Simulation summary

Sc3TiTa2 [P4mm] by r2SCAN, from the Fermi surface => average plasma frequency 3.03 eV
Sn2MgAs2S2 [R-3m, No. 166] by HSE06+D3 => cell volume per atom 24.2 Å^3/atom